Computed values

With PBEsol, we obtain for a (110) slab of Zr₃Au₂In (space group P4/mmm, #123) (8.7 Å thin film) a surface energy of 1.53 J/m^2.
With MACE-MPA-0+D3(BJ) (machine-learned potential), we obtain for Al substituting for Ga (site 3 of 4) in Ga4TeSe3 (space group Pmn21) (1 in 16) an energy of substitution of -0.21 eV.